TaNiAs (Pnma, no. 62) by r2SCAN + spin-orbit coupling (remark: The undoped crystal's own electrons and holes change the coefficient by 10 μV/K or more up to 10²¹ per cm³ at 300 K, up to 10²¹ at 600 K and up to 10²¹ at 900 K, and the second set's often at heavier doping and lower temperature too. Those values hang on the overlap, and on giving electrons and holes the same relaxation time. r2SCAN can close a real gap. HSE06 gives these bands no gap) -> σc/τ (undoped, 300 K) 41 ×10¹⁸ per Ω m s, σc/τ (undoped, 600 K) 58 ×10¹⁸ per Ω m s, σc/τ (undoped, 900 K) 79 ×10¹⁸ per Ω m s
Eu2GeSe4 (P21) by r2SCAN+rVV10 -> hull distance 23 meV/atom, E_coh per atom 4.27 eV/atom, ρ_calc 6.03 g/cc; vs experiment: density = 5.86 g/cm³ (α, monoclinic, 296 K, calculated from X-ray cell)
K2CuNbSe4 (Fddd, no. 70) by r2SCAN + spin-orbit coupling -> intrinsic σ/τ along the a axis at 900 K 0.00026 ×10¹⁸ per Ω m s, ratio of b-axis electrical conductivity to relaxation time at 900 K without doping 0.00010 ×10¹⁸ per Ω m s, σc/τ (undoped, 900 K) 1.5e-05 ×10¹⁸ per Ω m s
AgCd2InSe4 (I-42m, no. 121), T/K = 300 by r2SCAN+rVV10 -> cubic anharmonic force as a percentage of the harmonic force at classical thermal displacements 24, % of heat-carrying phonon scattering from 4ph processes 40, off-diagonal contribution to lattice thermal conductivity in percent 8
LaSiP3 (P21/c, no. 14) by r²SCAN -> ion-clamped dielectric constant 11.2, ionic dielectric constant ε_ion 6.60, refractive index n 3.35, birefringence 0.095, normal-incidence reflectivity from ε∞ 0.292, αe 20.4 Å³ per formula unit
Ba5SrTe6 (C2/m, no. 12) by r2SCAN+rVV10 -> cV(298 K) 0.192 J g⁻¹ K⁻¹
AgGa5Se8 (P-42m), at 600 K by r2SCAN+rVV10 -> median vg (heat carriers, highest-κ direction) 1.2 km s⁻¹, median lifetime of phonons carrying heat along the best-conducting direction 5.2 ps
AgMgGaF6 (P-31c, no. 163) by r²SCAN -> hull distance 28 meV/atom, E_coh per atom 4.23 eV/atom, ρ_calc 4.35 g/cc
Ba2Ge (Pnma, no. 62) by r2SCAN + spin-orbit coupling (remark: The undoped crystal's own electrons and holes change the coefficient by 10 μV/K or more up to 10¹⁸ per cm³ at 300 K, up to 10¹⁹ at 600 K and up to 10²⁰ at 900 K, and the second set's often at heavier doping and lower temperature too. Those values, of which some even have their sign reversed, hang on the gap, and on giving electrons and holes the same relaxation time. r2SCAN usually makes a gap too narrow. HSE06 gives these bands a gap of 0.33 eV) -> σc/τ (undoped, 300 K) 0.013 ×10¹⁸ per Ω m s, σc/τ (undoped, 600 K) 0.27 ×10¹⁸ per Ω m s, σc/τ (undoped, 900 K) 1.0 ×10¹⁸ per Ω m s
IGZO (R3m, no. 160), holes by r2SCAN + spin-orbit coupling -> peak τ-scaled power factor σS²/τ at 300 K 11 ×10¹⁰ W/(m K² s), peak τ-scaled power factor σS²/τ at 600 K 23 ×10¹⁰ W/(m K² s), peak τ-scaled power factor σS²/τ at 900 K 34 ×10¹⁰ W/(m K² s)
BaSm2O4 (Pnma, no. 62) by r²SCAN (remark: without LO-TO splitting) -> highest Γ-point phonon frequency 566 cm⁻¹
CaY2O4 (Fd-3m) by r²SCAN -> slope of Eg(T) at T = 300 K -0.60 meV/K, zero-point motion correction to the bandgap -455 meV, band gap renormalization at 300 K -525 meV, change in band gap from 0 to 300 K -70 meV, average high-frequency dielectric constant ε∞ 3.50
MnAl2 (Cmcm, no. 63) by GGA-PBEsol -> electrical resistivity along the a axis at 300 K 33 μΩ cm, resistivity ρb at T = 300 K 150 μΩ cm, resistivity parallel to c at 300 K 33 μΩ cm
KLiSi2O5 (P21) by r²SCAN (remark: signs depend on the cell's orientation) -> purely electronic Pockels coefficient r61 -0.12 pm/V, purely electronic Pockels coefficient r52 0.06 pm/V, purely electronic Pockels coefficient r12 -0.12 pm/V, purely electronic Pockels coefficient r22 0.15 pm/V, purely electronic Pockels coefficient r32 -0.07 pm/V, purely electronic Pockels coefficient r63 0.06 pm/V
FeGe4P4 (P1) by r²SCAN (remark: signs depend on the cell's orientation) -> piezoelectric stress coefficient e31 0.03 C m⁻², piezoelectric stress coefficient e32 -0.02 C m⁻², piezoelectric stress coefficient e33 0.15 C m⁻², piezoelectric stress coefficient e34 0.05 C m⁻², piezoelectric stress coefficient e35 -0.09 C m⁻², piezoelectric stress coefficient e36 0.07 C m⁻²
AuSb2F12 (P-1) by r2SCAN+rVV10 and HSE06 -> ion-clamped dielectric constant 2.29, ionic dielectric constant ε_ion 2.35, refractive index n 1.51, birefringence 0.074, normal-incidence reflectivity from ε∞ 0.042, αe 15.0 Å³ per formula unit